At the r2SCAN level, Y8As3PS3 in R-3m, rhombohedral shows a real relative permittivity (n² − k²) at 633 nm of 0.83 and an Im(ε) at 633 nm of 3.9.